| Crystal | Space group | Case | Theory | Result |
|---|---|---|---|---|
| rhombohedral Ca$_4$Zn$_2$Al | R$\bar{3}$m, #166 | - | BLYP | DOS within ~0.4 eV of E$_F$ 0.685 states/eV per atom |
| trigonal Sr$_3$Ti$_2$AlO$_9$ | P$\bar{3}$m1, #164 | - | HISS | DOS within ~0.4 eV of E$_F$ 0.299 states/eV per atom |
| orthorhombic USSe | Pnma, #62 | - | r2SCAN+SOC | DOS within ~0.4 eV of E$_F$ 0.732 states/eV per atom; largest on-site spin moment 1.993 μB; maximum on-site orbital magnetic moment (absolute value) 1.240 μB |
| tetragonal CoNi$_8$ | I4/mmm, #139 | Ag-for-Ni substitution (next to 1 Co and 11 Ni), 1 of 24 replaced | DFT (PBEsol) | DOS within ~0.4 eV of E$_F$ 1.377 states/eV per atom; spin polarization around the Fermi energy -67.88 %; total spin magnetic moment of the cell 18.94 μB; largest on-site spin moment 1.801 μB |
| tetragonal MgRh$_4$Ge$_6$ | I$\bar{4}$2m, #121 | neutral N at an interstitial site, supercell of 33 atoms | rVV10 | DOS within ~0.4 eV of E$_F$ 0.245 states/eV per atom |
| trigonal NbMo$_3$Se$_6$Te$_2$ | P3m1, #156 | - | MS-B86bl | DOS within ~0.4 eV of E$_F$ 0.263 states/eV per atom |
| ZrRhCuSi2 | I-4m2 | - | HISS | DOS within ~0.4 eV of E$_F$ 0.338 states/eV per atom |
| Fe3NiB2 | Fmm2 | - | DFT (PBEsol) | DOS within ~0.4 eV of E$_F$ 0.773 states/eV per atom; spin polarization around the Fermi energy -22.17 %; largest on-site spin moment 2.008 μB |